At the GGA-PBEsol level, the (11-20) surface of CNb2P (space group P63/mmc) (8.2 Å thick) shows a work function Φ of 4.1 eV.

According to r²SCAN, a slab model of the (001) surface of PdYbZn (roughly 8 Å in thickness, outermost Yb sites occupied by Y) has a work function Φ of 3.0 eV.

According to GGA-PBEsol, the (100) surface of HfRhNiZn (space group I-4m2) (6.0 Å film) has a work function Φ of 4.2 eV.

At the HSEsol level, the (110) surface of Mg3PdZn (space group C2/m) (8.7 Å thick) shows a work function Φ of 3.5 eV.

At the HSE level, the (10-10) surface of IrSrZn2 (space group P63/mmc) (7.4 Å thick) shows a work function Φ of 3.4 eV.

According to HSE, the (111) surface of La6NiSn2 (space group Fm-3m) (11.7 Å thick) has a work function Φ of 2.7 eV.

At the SCAN+rVV10 level, the (110) surface of AgPtY2 (space group P4/mmm) (5.0 Å thick) shows a work function Φ of 3.2 eV.

At the HISS+SOC level, a (110) film of Sc2PtPd (about 9 Å thick, with Ru for the outermost Pd) shows a work function Φ of 3.9 eV.

At the N12 level, Sb substituting for Pt in a sheet of HfSnPtS6 (1 in 4) (remark: doubtful) shows a work function Φ of 5.6 eV.

According to r²SCAN, the (10-10) surface of Ca2In3Rh (space group P63/mmc) (15.3 Å thick) has a work function Φ of 3.2 eV.

At the r2SCAN+rVV10 level, the (100) surface of CoSc5 (space group C2/m) (15.2 Å thick) shows a work function Φ of 3.3 eV.

At the GGA-PBEsol level, the (10-10) surface of GaPd2Sc (space group P63/mmc) (11.1 Å thick) shows a work function Φ of 3.8 eV.

At the BEEF-vdW level, the (101) surface of AlSb2Ti5 (space group I4/mcm) (6.9 Å thick) shows a work function Φ of 4.0 eV.

At the HSEsol level, a slab model of the (0001) surface of Co3Nb (roughly 14 Å in thickness, outermost Co sites occupied by Ir) shows a work function Φ of 5.7 eV.

According to GGA-PBEsol, the (101) surface of GaPtSi (space group P4/nmm) (10.1 Å thick) has a work function Φ of 4.8 eV.

At the optPBE-vdW level, the (010) surface of CCrMoSi2Y2 (space group Cm) (9.3 Å thick) shows a work function Φ of 4.0 eV.

At the HSE level, the (11-20) surface of C4Hf2MoNb (space group R3m) (4.8 Å thick) shows a work function Φ of 3.9 eV.

At the GGA-PBEsol level, a slab model of the (11-20) surface of Hf2N3Y (film thickness ~10 Å, plane indexed on the ordered lattice) shows a work function Φ of 3.0 eV.

At the HSE level, a slab model of the (100) surface of MnAl (manganese aluminum) (ca. 8 Å thick, in the ordered crystal's own setting, outermost Al sites occupied by Ga) (remark: doubtful) shows a work function Φ of 4.6 eV.

At the SOGGA level, the (100) surface of AlSiTa4 (space group I422) (12.4 Å thick) shows a work function Φ of 3.9 eV.

According to r²SCAN, the (10-10) surface of GdPt2In (space group P63/mmc) (3.9 Å film) (remark: doubtful) has a work function Φ of 3.6 eV.

At the BEEF-vdW level, the (110) surface of Nb6Ru7Ta (space group C2/m) (8.5 Å thick) shows a work function Φ of 4.4 eV.

At the GGA-PBEsol level, a (100) film of BaAuNiSn2 (about 9 Å thick (on the ordered crystal's own axes), with Si for the outermost Sn) shows a work function Φ of 3.7 eV.

According to GGA-PBEsol, the (110) surface of AgTi4Zn (space group P4/mmm) (4.2 Å thick) has a work function Φ of 4.2 eV.

At the r²SCAN level, the (100) surface of BaCu2P2 (space group P4/nmm) (8.5 Å thick) shows a work function Φ of 3.9 eV.

According to rev-vdW-DF2, the (0001) surface of Au (gold) (space group R-3m) (21.4 Å thick) has a work function Φ of 5.6 eV. In experiments on Au (Fm-3m), the work function is 5.28 eV (contact potential difference).

At the GAM level, the (010) surface of Pd2Si2Zr (space group Cmc21) (11.2 Å thick) shows a work function Φ of 4.2 eV.

According to HSE, the (100) surface of Hf4AlP (space group I422) (13.1 Å film) has a work function Φ of 3.1 eV.

According to mBEEF, the (100) surface of B2V2Zr (space group I4/mmm) (6.8 Å thick) has a work function Φ of 4.2 eV.

At the r2SCAN+D3(BJ)+SOC level, the (100) surface of PtCu3 (space group I4/mmm) (7.4 Å film) shows a work function Φ of 4.8 eV.

At the HISS level, the (010) surface of Au4CuPd3 (space group C2/m) (4.0 Å thick) shows a work function Φ of 5.1 eV.

According to DFT-LDA, the (10-10) surface of AlCoHf (space group P-62m) (11.8 Å thick) has a work function Φ of 3.8 eV.